| compound | system | functional | remark | core-level Hf 4f7/2 binding-energy shift (relative to the substrate's own line) [eV] |
|---|---|---|---|---|
| bare monoclinic HfO2(-111) | surface Hf atom (bonded to 6 O, and to C of the adsorbate; 0.9 Å below the adsorbate-free surface's top heavy atom; one of 2 alike) beside the adsorbed product of the step CCTBA → CO* + C11H10Co2O5* (CCTBA dissociates at its Co-C bond), coverage 0.76 per nm² | PBEsol ΔSCF on r2SCAN+rVV10 geometries | its lab check passed, but had no case like this; the product may have lower forms; less sure, as electrons probably drifted into a level that the hole pulls down; less sure for a transition metal in a compound | -0.15 |